crystal, space group, theory, remark, static k value
NaBeN, Cmce, DFT-PBEsol, doubtful, 9.4
CsSbTe2, R3m, DFT-PBEsol, doubtful, 34.0
KCuS, Cmcm, DFT-r2SCAN, -, 5.6
BaCa2SiO5, P-42m, DFT-r2SCAN, -, 32.6